Simulation summary

MoCoNi2Si5 (Imm2), (100) surface, 5.7 Å film by r2SCAN → surface energy 1.78 J/m²
CoCu2Al4 (R-3m), (11-20) surface, 4.1 Å film by SevenNet-0 (machine-learned potential) → surface energy 1.36 J/m²
tetragonal Ti$_{2}$Au (001) surface (I4/mmm, No. 139), 5.6 Å slab by vdW-DF-cx → surface energy 3.01 J/m²
trigonal SrMgAg$_{2}$Zn$_{2}$ (10$\bar{1}$0) surface (P$\bar{3}$m1, No. 164), 11.7 Å slab by r2SCAN → surface energy 1.04 J/m²